Formula, System, Theory, Remark, Result
bare Ir(111), "ordered monolayer of the thiol C12H26S (R-SH → RS* + ½ H2, R = dodecyl), 4.49 molecules per nm², 2 per cell", optB88-vdW on rev-vdW-DF2 geometries, this kind of calculation missed its lab check; such changes were mostly too negative; noisy by about 0.05 eV, work function change upon coating -2.07 eV
unmodified copper (111), "ordered monolayer of the alcohol C8H18O (R-OH → RO* + ½ H2, R = octyl), packing density 4.55 molecules/nm², 1 per supercell", optB88-vdW on rev-vdW-DF2 geometries, this kind of calculation missed its lab check; such changes were mostly too negative; noisy by about 0.05 eV, work function change upon coating -1.56 eV
bare m-WO3(001) surface, "ordered monolayer of the amine C4H11N (R-NH2 → RNH2*, R = butyl), packing density 3.69 molecules/nm², 2 per supercell", BEEF-vdW on rev-vdW-DF2 geometries, this kind of calculation missed its lab check; such changes were mostly too negative, "surface-dipole contribution to the work function change on coating (vacuum-level step, no band bending) -2.10 eV"
pristine (101) face of TiO2 in the anatase structure, "ordered monolayer of the sulfonic acid C4H10O3S (R-SO3H → RSO3* + H*, R = butyl, H* on a surface anion), packing density 3.45 molecules/nm², 2 per supercell", r2SCAN+rVV10 on rev-vdW-DF2 geometries, this kind of calculation missed its lab check; such changes were mostly too negative, "surface-dipole contribution to the work function change on coating (vacuum-level step, no band bending) -0.95 eV"
unmodified gold (111), "ordered monolayer of the thiol C10H5F17S (R-SH → RS* + ½ H2, R = 1H,1H,2H,2H-perfluorodecyl), packing density 3.43 molecules/nm², 1 per supercell", optB88-vdW on rev-vdW-DF2 geometries, this kind of calculation missed its lab check; without the metal adatoms that real thiolates bind; such changes were mostly too negative; noisy by about 0.05 eV; without the herringbone reconstruction, work function change upon coating -0.09 eV
hydroxylated α-Al2O3(0001) surface with 15.3 bridging OH groups per nm², "ordered monolayer of the aminosilane C6H17NSi (O-H* + R-SiMe2(NMe2) → O-SiMe2R* + HNMe2, R = ethyl), packing density 3.41 molecules/nm², 2 per supercell", rev-vdW-DF2, this kind of calculation missed its lab check; such changes were mostly too negative, "surface-dipole contribution to the work function change on coating (vacuum-level step, no band bending) 0.50 eV"
bare Cu2O(111), "ordered monolayer of the thiol C11H22S (R-SH → RS* + H*, R = undec-10-enyl, H* on a surface anion), 3.23 molecules per nm², 1 per cell", rev-vdW-DF2, this kind of calculation missed its lab check; such changes were mostly too negative; a non-stoichiometric surface may be more stable; includes a rearrangement of the surface, "surface-dipole contribution to the work function change on coating (vacuum-level step, no band bending) -1.16 eV"
unmodified ruthenium (0001), "ordered monolayer of the alcohol C12H26O (R-OH → RO* + ½ H2, R = dodecyl), packing density 5.29 molecules/nm², 1 per supercell", BEEF-vdW on rev-vdW-DF2 geometries, this kind of calculation missed its lab check; such changes were mostly too negative, work function change upon coating -2.00 eV
"H–Si(100)-2×1 (two H per dimer, one on each Si)", "ordered monolayer of the alkyne C10H18 (Si-H* + R-C≡CH → Si-CH=CHR*, R = octyl), packing density 3.38 molecules/nm², 2 per supercell", r2SCAN+rVV10 on rev-vdW-DF2 geometries, this kind of calculation missed its lab check; such changes were mostly too negative, "surface-dipole contribution to the work function change on coating (vacuum-level step, no band bending) -0.93 eV"
"silanol-terminated alpha-quartz SiO2(0001) (9.7 OH nm⁻², all geminal)", "ordered monolayer of the silanetriol C11H24O3Si (O-H* + R-Si(OH)3 → O-Si(OH)2R* + H2O, R = undec-10-enyl), packing density 3.25 molecules/nm², 2 per supercell", optB88-vdW on rev-vdW-DF2 geometries, this kind of calculation missed its lab check; such changes were mostly too negative; the silanes aren't cross-linked; includes a rearrangement of the surface, "surface-dipole contribution to the work function change on coating (vacuum-level step, no band bending) -0.56 eV"
bare m-HfO2(001) surface, "ordered monolayer of the thiol C4H10S (R-SH → RS* + H*, R = butyl, H* on a surface anion), packing density 3.79 molecules/nm², 1 per supercell", BEEF-vdW on rev-vdW-DF2 geometries, this kind of calculation missed its lab check; such changes were mostly too negative, "surface-dipole contribution to the work function change on coating (vacuum-level step, no band bending) -1.18 eV"
bare Co(0001), "ordered monolayer of the thiol C11H24S (R-SH → RS* + ½ H2, R = undecyl), 4.76 molecules per nm², 1 per cell", optB88-vdW on rev-vdW-DF2 geometries, this kind of calculation missed its lab check; such changes were mostly too negative; noisy by about 0.05 eV, work function change upon coating -1.78 eV
bare m-ZrO2(-111) surface, "ordered monolayer of the carboxylic acid C19H38O2 (R-COOH → RCOO* + H*, R = octadecyl, H* on a surface anion), packing density 2.25 molecules/nm², 1 per supercell", optB88-vdW on rev-vdW-DF2 geometries, this kind of calculation missed its lab check; such changes were mostly too negative, "surface-dipole contribution to the work function change on coating (vacuum-level step, no band bending) -1.21 eV"
unmodified molybdenum (110), "ordered monolayer of the thiol C11H24S (R-SH → RS* + ½ H2, R = undecyl), packing density 3.58 molecules/nm², 1 per supercell", r2SCAN+rVV10 on rev-vdW-DF2 geometries, this kind of calculation missed its lab check; such changes were mostly too negative, work function change upon coating -1.59 eV
bare W(110), "ordered monolayer of the thiol C11H24OS (R-SH → RS* + ½ H2, R = 11-hydroxyundecyl), 4.04 molecules per nm², 2 per cell", rev-vdW-DF2, this kind of calculation missed its lab check; such changes were mostly too negative, work function change upon coating -1.70 eV
unmodified silver (111), "ordered monolayer of the thiol C6H5F9S (R-SH → RS* + ½ H2, R = 1H,1H,2H,2H-perfluorohexyl), packing density 3.47 molecules/nm², 1 per supercell", r2SCAN+rVV10 on rev-vdW-DF2 geometries, this kind of calculation missed its lab check; without the metal adatoms that real thiolates bind; such changes were mostly too negative, work function change upon coating 1.05 eV